Calculations on Ti2VO6 (space group P4_2/mnm) with r2SCAN+U yield a D_calc of 4.37 g/cc and an energy above the convex hull of competing phases of 21 meV atom⁻¹.
Calculations on TiGa2Sn2 (space group P2) with r2SCAN yield a D_calc of 6.04 g/cc, an energy above the convex hull of competing phases of 104 meV atom⁻¹, a cohesive energy of 3.56 eV per atom and a Fermi-level density of states of 0.35 per eV per atom.